DFT results

Slip by 1/3[-12-10] on (10-10) in GaAs (gallium arsenide) [P63mc, No. 186] (short-spacing cut, adjacent atomic layers separated by 1.15 Å) was studied in LDA on r2SCAN geometries (remark: not checked against measurements), where its unstable stacking fault energy γ_usf with relaxation only normal to the slip plane equals 1848 mJ/m².
Within HSE06 (partly with r2SCAN force constants) + T-matrix and Boltzmann transport, As incorporated on the Sb sublattice in cubic aluminum antimonide (charge state 0, 1×10²⁰ defects per cm³) (remark: the same calculation in r2SCAN missed its lab check) is found to have an average rate of phonon scattering by defects at 0.5 THz of 0.011 ns⁻¹, an average rate of phonon scattering by defects at 1 THz of 0.23 ns⁻¹, an average rate of phonon scattering by defects at 1.5 THz of 2.0 ns⁻¹, an average rate of phonon scattering by defects at 2 THz of 12 ns⁻¹ and an average rate of phonon scattering by defects at 3 THz of 52 ns⁻¹.
CH3OH adsorbed on Rh(111) precovered with 6.0 CO per nm² (1.01 nm² cell) was studied in rev-vdW-DF2, where its net charge of the adsorbed species by Bader analysis equals 0.14 e, its adsorbate-induced work function change equals -0.68 eV and its highest harmonic vibrational frequency of the adsorbate equals 3384 cm-1.
A Zn atom (bonded to 4 O at 1.95 to 2.08 Å) in InGaZnO4 (amorphous, quench rate = 3 K/ps) (melt-quench model no. 8, without defects) was studied in r2SCAN (remark: such values missed their lab check; a learned potential made the glass), where its ⁶⁷Zn quadrupole coupling constant (C_Q) equals -15.7 MHz and its quadrupole asymmetry parameter η equals 0.53.